Computed values

BLYP gives Na2HgSiSe4 (I-42m) a formation energy per atom of -0.76 eV/atom.
rVV10 predicts that Hf2S3Se (Pm) (-1.5% biaxial strain in the (100) plane) has a mean atomic volume of 23.0 Å³ per atom.
LDA gives CuZnZr (P-6m2, #187) (on the lattice of ZrAuCu) a DOS within ~0.2 eV of EF of 0.566 states/eV per atom and an average Fermi velocity of 4.141 10⁵ m/s.
PBEsol predicts that ordered Si0.5Ge0.375Sn0.125 (Pm, #6) has a mean atomic volume of 22.6 Å³ per atom.
HSE06 predicts that Zr4C3O (Cmmm) has a DOS within ~0.2 eV of EF of 0.198 states/eV per atom.
DD-RSH-CAM predicts that VNbMgO2F8 (Cm, #8) has a computed bandgap of 8.47 eV.
MVS gives NiMgP (I4/mmm, #139) a DOS within ~0.2 eV of EF of 0.223 states/eV per atom.
MACE-MPA-0 (machine-learned potential) gives CdAgPdBa (R3m, #160) an elastic constant C44 of 12.18 GPa, a νH of 0.300, a vL (polycrystal) of 2.885 km s⁻¹, a polycrystalline transverse sound velocity of 1.541 km s⁻¹ and a Debye temperature from elastic constants of 169.3 K.
PBEsol gives LaY2Cd (Pmm2) a νH of 0.274, a vL (polycrystal) of 3.450 km s⁻¹, a polycrystalline transverse sound velocity of 1.926 km s⁻¹ and a Debye temperature from elastic constants of 208.2 K.
DD-r²SCANH gives RhAgCaH6 (F-43m, #216) (+1.5% uniaxial strain along [001], other dimensions held) a computed bandgap of 3.94 eV.
HSE06 gives lithium metahafnate (Cmmm, #65) a computed bandgap of 5.71 eV.
PET-OMat-S (machine-learned potential) predicts that AlIn2P2Sb (P3m1, #156) has a formation energy per atom of -0.18 eV/atom.